Computed values

* Au8Ge (I4/mmm), (110) surface, 18.5 Å film: DFT (LDA) electron work function 4.99 eV
* tetragonal TiNi₄(110) surface (I4/m, #87), 15.9 Å thick film: WC electron work function 4.28 eV
* tetragonal RhPt₂(001) surface (I4₁/amd, #141), 5.8 Å thick film: HISS electron work function 5.54 eV
* trigonal Y₃Sb₂S(101̄0) surface (P3̄m1, #164), 14.4 Å thick film: DFT-r2SCAN electron work function 3.35 eV
* tetragonal LaNb₂Al₄(100) surface (I4/mmm, #139), 7.0 Å thick film: DFT-PBEsol electron work function 4.27 eV
* L10 VIr (P4/mmm), (101) surface, 8.7 Å film: DFT-PBEsol electron work function 4.58 eV
* TiNi5Cu2 (I4/mmm), (100) surface, 9.0 Å film: r²SCAN+rVV10 electron work function 4.71 eV
* Y2Ag2Sn (P4/mbm), (100) surface, 3.8 Å film: DFT-PBEsol electron work function 3.64 eV
* tetragonal Nb₂Fe(100) surface (I4/mcm, #140), 9.0 Å thick film: DFT-r2SCAN electron work function 3.45 eV
* La₈PtAu₂, (110) thin film, ~10 Å thick, indexed on the ordered crystal's axes, outermost La replaced by Lu: HISS electron work function 3.01 eV
* YRuSn2, (001) film, about 11 Å thick (on the ordered crystal's own axes), with In for the outermost Sn: DFT-PBEsol electron work function 3.96 eV
* tetragonal VPd₂NiGe₂(001) surface (P4̄m2, #115), 19.9 Å thick film: DFT-HSE06 (remark: doubtful) electron work function 4.68 eV